Computed values

Bi<sub>2</sub>NiTi<sub>4</sub> (space group I4/mcm); r2SCAN+rVV10; shear modulus 55 GPa; Young's modulus 138 GPa